First-principles data

Q: What does r2SCAN give for a neutral manganese-site vacancy in Pt9Mn2Hf [P4/mmm] (24-atom supercell)?
A: The mean outward shift of the defect site's first shell of neighbours is -0.029 Å and the largest shift of a host atom is 0.076 Å.

Task: estimate the PBEsol result for a neutral Co vacancy in Co2N [Pbcn] (24-atom cell).
Answer: mean outward shift of the defect site's first shell of neighbours 0.064 Å and largest shift of a host atom 0.090 Å

Q: What does r2SCAN give for a neutral O vacancy in BaAlBO3F2 [P63/m] (48-atom cell)?
A: The mean outward shift of the defect site's first shell of neighbours is -0.243 Å and the largest shift of a host atom is 0.399 Å.

Task: estimate the r2SCAN result for a neutral Ga-on-Ag antisite in BaAgGa3 [I4mm] (25-atom cell).
Answer: mean outward shift of the defect site's first shell of neighbours -0.021 Å and largest shift of a host atom 0.026 Å